Compound, System, Method, Remark, Result
oxygen vacancy (V_O) in amorphous InGaZnO₄ quenched at 270 K/ps, 168-atom sample no. 7, HISS, a learned potential made the glass; not checked against measurements; corrected for the glass's own relaxation, "defect level +2/0 below E_C (positive = below the CBM), with each charge state at its minimum-energy site 0.04 eV"
an interstitial O2 molecule in amorphous Ga2O3, "at a site beside a void where it rests at charge 0 as a triplet O2 molecule, with O bonded to no metal, and O bonded to no metal", HSE06 (relaxed in HSE06), "a learned potential made the glass; not checked against measurements, and a related check on crystals missed; one site in one model", transition level (0/2-) below E_c 1.33 eV; acceptor level (0/1-) below E_c 1.05 eV; double acceptor level (1-/2-) below E_c 1.61 eV
interstitial O₂ in amorphous InGaZnO_x (In:Ga:Zn = 1:3:6), "at a site beside a void where it rests at charge 0 as a triplet O2 molecule, with O bonded to no metal, and O bonded to no metal", HISS, "a learned potential made the glass; not checked against measurements, and a related check on crystals missed; one site in one model; includes a lasting rearrangement of the glass", transition level (0/2-) below E_c 1.82 eV; double acceptor level (1-/2-) below E_c 2.12 eV
interstitial H in amorphous Ga-Zn oxide (Ga:Zn = 1:2), mean over samples, DFT-r2SCAN, a learned potential made the glass; not checked against measurements; the RPA puts such levels lower in energy, "charge transition level ε(+1/-1) below the CBM using the lowest-energy site of each charge state (-1 state restricted to the hydride) -0.62 eV; defect level +1/-1 below E_C (positive = below the CBM), with each charge state at its minimum-energy site -0.59 eV"
substitutional fluorine impurity (F_O) in amorphous In-Ga-Zn-O of composition In:Ga:Zn = 3:1:2, "at an O site originally bonded to Zn at 1.93 Å, Zn at 1.94 Å, In at 2.05 Å", DFT-r2SCAN, a learned potential made the glass; not checked against measurements; one site in one model; in a larger cell the conduction band may take its electrons, transition level (1+/1-) below E_c -1.03 eV
molecule of O₂ occupying an interstice in an amorphous oxide of In and Zn in the atomic ratio 2:1, "at a site beside a void where it rests at charge 0 as a triplet O2 molecule, with O bonded to no metal, and O bonded to Zn at 2.27 Å, Zn at 2.45 Å", DFT-HSE06, "a learned potential made the glass; not checked against measurements, and a related check on crystals missed; one site in one model", transition level (0/2-) below E_c 0.27 eV; acceptor level (0/1-) below E_c 0.29 eV; double acceptor level (1-/2-) below E_c 0.25 eV
O-site Cl in amorphous Ga-Zn mixed oxide ([Ga]:[Zn] = 1:5), "at an O site originally bonded to Ga at 1.82 Å, Ga at 1.84 Å, Zn at 1.98 Å", HISS, "a learned potential made the glass; not checked against measurements; one site in one model; the ion has left its site, so it's more like an interstitial near a neutral vacancy", transition level (1+/1-) below E_c 0.53 eV
self-trapped holes (a peroxide at charge +2) in amorphous In-Ga oxide (In:Ga = 1:5), "on atoms within a few Å of an O site at the top of the valence band, originally bonded to Ga at 1.84 Å, Ga at 1.89 Å, Ga at 1.95 Å", DD-PBE0, "a learned potential made the glass; not checked against measurements, and a related check on crystals missed; one site in one model", transition level (2+/0) below E_c 2.51 eV; transition level (2+/0) above E_v 1.81 eV
"O_i defect in amorphous In-Ga-Zn oxide, cation ratio In:Ga:Zn = 10:1:1", "at a site where it rests at charge 0 as a peroxide ion, with O bonded to In at 2.23 Å, In at 2.25 Å, and O bonded to Zn at 1.97 Å, In at 2.26 Å, In at 2.41 Å", DD-PBE0, "a learned potential made the glass; not checked against measurements, and a related check on crystals missed; one site in one model", transition level (0/2-) below E_c 0.68 eV; transition level (0/2-) above E_v 2.08 eV
an interstitial O2 molecule in amorphous In-Ga-Zn oxide (In:Ga:Zn = 1:1:2), "at a site beside a void where it rests at charge 0 as a triplet O2 molecule, with O bonded to no metal, and O bonded to no metal", HISS, "a learned potential made the glass; not checked against measurements, and a related check on crystals missed; one site in one model", transition level (0/2-) below E_c 1.01 eV; acceptor level (0/1-) below E_c 1.49 eV; double acceptor level (1-/2-) below E_c 0.54 eV
a-In-Zn-O (In:Zn = 1:5) containing an O_i defect, "at a site where it rests at charge 0 as a peroxide ion, with O bonded to Zn at 2.05 Å, In at 2.39 Å, and O bonded to Zn at 2.03 Å, Zn at 2.22 Å", DD-PBE0, "a learned potential made the glass; not checked against measurements, and a related check on crystals missed; a single hole may be bound too weakly; one site in one model", acceptor level (0/1-) below E_c 0.19 eV; double acceptor level (1-/2-) below E_c 1.26 eV; acceptor level (0/1-) above E_v 2.45 eV; double acceptor level (1-/2-) above E_v 1.37 eV
interstitial O in amorphous In-Ga-Zn oxide (In:Ga:Zn = 4:1:1), "at a site where it rests at charge 0 as a peroxide ion, with O bonded to In at 2.15 Å, In at 2.37 Å, and O bonded to In at 2.15 Å, In at 2.28 Å, In at 2.38 Å", HISS, "a learned potential made the glass; not checked against measurements, and a related check on crystals missed; a single hole may be bound too weakly; one site in one model", acceptor level (0/1-) below E_c 0.20 eV; double acceptor level (1-/2-) below E_c 1.31 eV; acceptor level (0/1-) above E_v 2.89 eV; double acceptor level (1-/2-) above E_v 1.78 eV
O-site N in amorphous In-Ga mixed oxide ([In]:[Ga] = 1:1), "at an O site originally bonded to Ga at 1.88 Å, Ga at 1.93 Å, In at 2.17 Å", HSE06 (relaxed in HSE06), "a learned potential made the glass; not checked against measurements, and a related check on crystals missed; one site in one model", donor level (1+/0) below E_c 0.41 eV; acceptor level (0/1-) below E_c 0.88 eV; transition level (1+/1-) above E_v 2.26 eV; donor level (1+/0) above E_v 2.49 eV; acceptor level (0/1-) above E_v 2.02 eV
oxygen vacancy in amorphous indium–gallium–zinc oxide (In:Ga:Zn atomic ratio 2:3:1), 174-atom sample no. 3, DFT-r2SCAN, a learned potential made the glass; not checked against measurements; the RPA puts such levels lower in energy, "defect level +2/0 below E_C (positive = below the CBM), with each charge state at its minimum-energy site -0.30 eV"
self-trapped-hole peroxide center with net charge +2 in amorphous In-Zn mixed oxide ([In]:[Zn] = 5:1), "on atoms within a few Å of an O site at the top of the valence band, originally bonded to Zn at 1.87 Å, Zn at 1.88 Å, In at 2.07 Å", HISS, "a learned potential made the glass; not checked against measurements, and a related check on crystals missed; one site in one model", transition level (2+/0) below E_c 1.53 eV; transition level (2+/0) above E_v 1.28 eV
"V_O defect in amorphous Ga-Zn oxide, Ga/Zn = 1/1", 162-atom sample no. 7, HSE06 (relaxed in HSE06), a learned potential made the glass; not checked against measurements; the RPA puts such levels lower in energy, "defect level +2/0 below E_C (positive = below the CBM), with each charge state at its minimum-energy site 0.14 eV"
"O_i defect in amorphous In-Ga-Zn oxide, cation ratio In:Ga:Zn = 2:1:2", "at a site where it rests at charge 0 as a peroxide ion, with O bonded to Ga at 2.12 Å, In at 2.23 Å, and O bonded to Ga at 1.94 Å, Zn at 1.97 Å", DD-PBE0, "a learned potential made the glass; not checked against measurements, and a related check on crystals missed; one site in one model", transition level (0/2-) below E_c 1.04 eV; transition level (0/2-) above E_v 2.18 eV
"O_i defect in amorphous In-Ga-Zn oxide, cation ratio In:Ga:Zn = 4:2:3", mean over sites, HISS, "a learned potential made the glass; not checked against measurements, and a related check on crystals missed", transition level (0/2-) below E_c 1.14 eV; transition level (0/2-) above E_v 2.01 eV
"H_i defect in amorphous In-Ga-Zn oxide, cation ratio In:Ga:Zn = 2:1:3", 162-atom sample no. 2, HISS, a learned potential made the glass; not checked against measurements, "charge transition level ε(+1/-1) below the CBM using the lowest-energy site of each charge state (-1 state restricted to the hydride) -0.63 eV; defect level +1/-1 below E_C (positive = below the CBM), with each charge state at its minimum-energy site -0.44 eV"
self-trapped-hole peroxide center with net charge +2 in amorphous In-Zn mixed oxide ([In]:[Zn] = 1:3), "on atoms within a few Å of an O site at the top of the valence band, originally bonded to Zn at 1.91 Å, Zn at 2.06 Å, Zn at 2.08 Å, In at 2.15 Å", HISS, "a learned potential made the glass; not checked against measurements, and a related check on crystals missed; one site in one model", transition level (2+/0) below E_c 1.93 eV; transition level (2+/0) above E_v 1.04 eV
Si on B's site beside a vacancy of N in free-standing monolayer h-BN, -, rev-vdW-DF2, the conduction band edge is a weakly bound state; such values missed their lab check, double donor level (2+/1+) below E_c 6.03 eV; donor level (1+/0) below E_c 4.04 eV; acceptor level (0/1-) below E_c 0.36 eV
"O_i defect in amorphous In-Ga-Zn oxide, cation ratio In:Ga:Zn = 3:1:1", "at a site where it rests at charge 0 as a peroxide ion, with O bonded to Zn at 2.00 Å, In at 2.19 Å, In at 2.21 Å, and O bonded to In at 2.33 Å, In at 2.42 Å, Zn at 2.50 Å, In at 2.55 Å", HSE06 (relaxed in HSE06), "a learned potential made the glass; not checked against measurements, and a related check on crystals missed; one site in one model", acceptor level (0/1-) below E_c 0.60 eV; double acceptor level (1-/2-) below E_c 0.90 eV; transition level (0/2-) above E_v 1.45 eV; acceptor level (0/1-) above E_v 1.60 eV; double acceptor level (1-/2-) above E_v 1.30 eV
N on O's site in amorphous In-Ga oxide (In:Ga = 1:2), "at an O site originally bonded to Ga at 1.84 Å, Ga at 1.88 Å, In at 2.17 Å", DFT-r2SCAN, "a learned potential made the glass; not checked against measurements, and a related check on crystals missed; a single hole may be bound too weakly; one site in one model; includes a lasting rearrangement of the glass", donor level (1+/0) below E_c 0.84 eV; donor level (1+/0) above E_v 0.87 eV
substitutional fluorine impurity (F_O) in amorphous In-Ga-Zn-O of composition In:Ga:Zn = 1:1:4, "at an O site originally bonded to Zn at 1.91 Å, Zn at 1.95 Å, Zn at 1.96 Å, In at 2.18 Å", HISS, a learned potential made the glass; not checked against measurements; one site in one model; includes a lasting rearrangement of the glass, transition level (1+/1-) below E_c -0.72 eV